Formula & Space group & System & Functional & Remark & Result \\
\hline
amorphous InGaZnO4 with a low mass density of 5.53 g cm⁻³ & - & In atom (neighbours O at 2.08, 2.09, 2.17, 2.18 and 2.23 Å; nearest metal Ga at 2.96 Å; 4.73 Å from the defect) at an O vacancy with one H 3.2 Å away (charge 0; as H on metal; the missing O was bonded to 3 In and 1 Ga; the metals nearest to the vacant site are In at 1.9 Å, Zn at 2.1 Å, In at 2.3 Å, Ga at 3.0 Å and Ga at 3.5 Å) & LAK on r2SCAN geometries & not checked against measurements; a learned potential made the glass; the isotropic part lacks core polarization; this form is never the stable one in HSE06 & A_iso(¹¹⁵In) 111 MHz; principal value of A(¹¹⁵In) with the smallest magnitude 108 MHz; second-strongest principal hyperfine coupling to the indium-115 nucleus 109 MHz; ¹¹⁵In hyperfine interaction along the principal axis of strongest coupling 115 MHz \\
gaseous Se(NMe2)2 & - & name: bis(dimethylamido)selenium & binary-encounter-Bethe (BEB) theory on Hartree-Fock orbitals with an ωB97M-V threshold & not checked against measurements & total ionization cross section at an incident electron energy of 10 eV 0.589 Å² \\
gas-phase dissociation Mg(NH2)(NHtBu) → Mg(NHtBu) + NH2 & - & - & B2GP-PLYP-D3(BJ)//ωB97X-D3(BJ) & not checked against measurements & 0 K bond dissociation energy 3.56 eV \\
HfN & Fm-3m & Mo randomly substituted for Hf, concentration 24% on the hafnium sublattice, 12.0 per 100 sites overall & r2SCAN on PBEsol geometries & - & approximate Hf share of the projected DOS at the Fermi level 45 %; approximate N share of the projected DOS at the Fermi level 14 %; approximate Mo share of the projected DOS at the Fermi level 41 % \\
MoO2Cl2 on Al-precovered Mo(321) (5.4 Al/nm²) & - & lateral cell area: 1.11 nm² & r2SCAN+rVV10//rev-vdW-DF2 & the same calculation in rev-vdW-DF2 missed its lab check on clean surfaces; it may split as it lands; an adsorbed state may be short-lived & shift in adsorption energy vs. the clean surface (positive if weaker) 1.17 eV \\
amorphous hydrogenated silicon carbonitride (a-SiCN:H) containing 21 at.% hydrogen (Si46N32C26H28 model) & - & reaction Si-H + HBr → Si-Br + H2 of one molecule with one Si-H bond, d(Si–H) = 1.49 Å at one site picked for a low product energy, attacked Si coordination 1 H + 2 N + 1 C, leaving H coordination 1 Si & r2SCAN on r2SCAN+rVV10 geometries & the same calculation in r2SCAN+rVV10 missed its lab check on reaction energies; the glass is a bond-switching model; this glass's gap and easiest reactions may be those of defects & energy change on reaction (starting from the free gas and the empty glass, by-product lost to the gas phase, negative if energetically favoured) -0.91 eV \\
reaction TaF5* → TaF4* + F* on Al-terminated Al3Ta(110) precovered with 2.9 C2H5 per nm² & - & lateral cell area: 1.4 nm² & harmonic transition-state theory on rev-vdW-DF2 & this method missed its lab check on clean surfaces' barriers & log10 of the forward rate constant in s⁻¹ at 200 °C 12.0; log10 of the forward rate constant in s⁻¹ at 300 °C 12.2; log10 of the forward rate constant in s⁻¹ at 400 °C 12.2; log₁₀(k_−1/s⁻¹), reverse step, per site with θ = 1 for each reacting adsorbate, T = 300 °C 10.4; base-10 logarithm of the reaction probability per incident gas molecule at 300 °C, if not blocked by the layer 0.0 \\
CH3 adsorbed on the Ru(0001) surface with 1.9 preadsorbed Cp ligands per nm² & - & lateral cell area: 1.59 nm² & r2SCAN+rVV10//rev-vdW-DF2 & the same calculation in rev-vdW-DF2 missed its lab check on clean surfaces; the clean surface's cell may differ in width & shift in adsorption energy vs. the clean surface (positive if weaker) 0.17 eV \\
a-In–Ga–Zn–O with cation ratio In:Ga:Zn = 4:1:1 & - & Ga atom (bonded to 5 O at 1.88 to 1.99 Å), undefected host, quenched structure no. 5 & HSE06 on r2SCAN geometries & such values missed their lab check; a learned potential made the glass & nuclear quadrupole coupling constant C_Q of ⁷¹Ga 22.2 MHz \\
amorphous gallium zinc oxide with an atomic Ga:Zn ratio of 1:2 & - & Zn atom (bonded to 5 O; to 4 O without the defect; 2.61 Å from the defect) at interstitial H (charge +1; as a hydroxyl; nearest metals Ga at 2.4 Å, Zn at 2.5 Å, Zn at 2.6 Å, Zn at 2.8 Å and Ga at 2.9 Å) & r2SCAN meta-GGA & not checked against measurements; a learned potential made the glass; includes a lasting rearrangement of the glass; without the cell's charged background, about 0.2 eV higher per unit of positive charge; with the core hole its sign may differ & ΔE_B(Zn 1s, initial state) with respect to the pristine-film Zn average -0.10 eV; initial-state contribution to the Zn 1s binding energy shift, referenced to the same atom with no defect present 0.12 eV \\
β-Si3N4(0001) with 6.0 NH2 and 6.0 NH per nm² & - & band of the rock of CH2 bonded to C and Si (mixed with the rock of CH2 bonded to two C; one mode per cell) at the reacting site after the step N-H* + Si(nPr)(OMe)3 → N-Si(nPr)(OMe)2* + MeOH, 1.5 nm² cell & r2SCAN+rVV10 & the product may have lower forms & proportion of the band due to the named motion 51 % \\
2H-AlN & - & substitutional Pt impurity at the Al site (Pt_Al), charge -1, spin 1, about Cs symmetry, nucleus: N with 4 Al at 1.90 to 1.91 Å, 3.05 Å from the atom with the most spin & HSE06 hybrid DFT & the sign means little, as η is near 1 & ¹⁴N quadrupole coupling constant e²qQ/h -0.13 MHz; quadrupolar asymmetry parameter η_Q 1 \\